Calculated properties

When Ru at the Σ5 (310)[001] symmetric tilt grain boundary in bcc Mo (one solute atom per 0.78 nm²) is calculated with RPBE (remark: the same calculation in r2SCAN missed its lab check), the segregation energy at the most stable site, relative to a substitutional site in bulk Mo (negative = favorable segregation) is -0.65 eV.